Ag₂HfSe₃ (space group C2/m, monoclinic) / PET-OMat-S (machine-learned potential) / lowest Γ-point phonon frequency excluding acoustic modes (imaginary reported as negative): 10.58 cm^-1
Zr₆B₃N₂ (space group C2/m, monoclinic) / MACE-MPA-0 (machine-learned potential) / lowest Γ-point phonon frequency excluding acoustic modes (imaginary reported as negative): 135.2 cm^-1
KRhSe2 (space group R-3m) / PBEsol / lowest Γ-point phonon frequency excluding acoustic modes (imaginary reported as negative): 102.6 cm^-1
ZrNbV₄ (space group Cm, monoclinic) / PET-OMAD-S (machine-learned potential) / lowest Γ-point phonon frequency excluding acoustic modes (imaginary reported as negative): 88.62 cm^-1
Ca₄AuCu₃ (space group Pmm2, orthorhombic) / PET-OMat-S (machine-learned potential) / lowest Γ-point phonon frequency excluding acoustic modes (imaginary reported as negative): 51.14 cm^-1
PdCuAu₆ (space group I4/mmm, tetragonal) / PET-OMat-S (machine-learned potential) / lowest Γ-point phonon frequency excluding acoustic modes (imaginary reported as negative): 56.98 cm^-1
ordered In₀.₁₂₅Ga₀.₃₇₅Al₀.₅P (space group R3m, rhombohedral) / MACE-MPA-0+D3(BJ) (machine-learned potential) / lowest Γ-point phonon frequency excluding acoustic modes (imaginary reported as negative): 36.34 cm^-1
Li₃GaN₂ (space group Ia3̄, cubic) / r2SCAN / lowest Γ-point phonon frequency excluding acoustic modes (imaginary reported as negative): 149.4 cm^-1 / mean clamped-ion dielectric constant: 4.747 / directionally averaged long-wavelength refractive index: 2.179 / birefringence Δn (ne − no): 0.000
Sc2Rh4GaAl (space group P4/mmm) / MACE-MPA-0 (machine-learned potential) / lowest Γ-point phonon frequency excluding acoustic modes (imaginary reported as negative): 125.5 cm^-1
Ce₆IrO₁₂ (space group R3̄, rhombohedral) / SevenNet-l3i5 (machine-learned potential) / lowest Γ-point phonon frequency excluding acoustic modes (imaginary reported as negative): 90.28 cm^-1
Y₃TaSe₇ (space group Cmcm, orthorhombic) / MACE-MPA-0 (machine-learned potential) / lowest Γ-point phonon frequency excluding acoustic modes (imaginary reported as negative): -59.51 cm^-1
WIr₈ (space group I4/mmm, tetragonal) / r2SCAN / lowest Γ-point phonon frequency excluding acoustic modes (imaginary reported as negative): 103.9 cm^-1
GaAl₅As₆ (space group Pmm2, orthorhombic), -1.2% biaxial strain in the (001) plane / PBEsol / lowest Γ-point phonon frequency excluding acoustic modes (imaginary reported as negative): 57.78 cm^-1 / mean clamped-ion dielectric constant: 10.11 / directionally averaged long-wavelength refractive index: 3.180
ZnAlAsSe (space group R3m, rhombohedral) / PBEsol / lowest Γ-point phonon frequency excluding acoustic modes (imaginary reported as negative): 60.62 cm^-1
InSeS (space group C2/m, monoclinic) / vdW-DF2 / lowest Γ-point phonon frequency excluding acoustic modes (imaginary reported as negative): 52.08 cm^-1
MnPt4Cd3 (space group Pmmm) / MACE-MPA-0 (machine-learned potential) / lowest Γ-point phonon frequency excluding acoustic modes (imaginary reported as negative): 58.75 cm^-1
C₆H₈O₂ (space group C2/c, monoclinic), at 4 GPa / rVV10 / lowest Γ-point phonon frequency excluding acoustic modes (imaginary reported as negative): 61.40 cm^-1
Nb2MnCu9 (space group P4/mmm) / PBEsol (remark: not the ground state) / lowest Γ-point phonon frequency excluding acoustic modes (imaginary reported as negative): -49.87 cm^-1
CaInNO (space group Pca2₁, orthorhombic) / SevenNet-l3i5 (machine-learned potential) / lowest Γ-point phonon frequency excluding acoustic modes (imaginary reported as negative): 77.18 cm^-1
ZnMnGe (space group P4/nmm) / PET-OMat-S (machine-learned potential) (remark: not the ground state) / lowest Γ-point phonon frequency excluding acoustic modes (imaginary reported as negative): 92.39 cm^-1
IrCu (space group I4₁/amd, tetragonal) / SevenNet-0 (machine-learned potential) / lowest Γ-point phonon frequency excluding acoustic modes (imaginary reported as negative): 129.6 cm^-1
Ir3Cu7 (space group Cm) / SevenNet-l3i5 (machine-learned potential) / lowest Γ-point phonon frequency excluding acoustic modes (imaginary reported as negative): 59.88 cm^-1
Ru₅Rh₃ (space group Im3̄m, cubic) / PET-OMat-S (machine-learned potential) / lowest Γ-point phonon frequency excluding acoustic modes (imaginary reported as negative): -220.8 cm^-1
V₃Co₂Pt (space group P4/mmm, tetragonal) / MACE-MPA-0 (machine-learned potential) / lowest Γ-point phonon frequency excluding acoustic modes (imaginary reported as negative): 71.81 cm^-1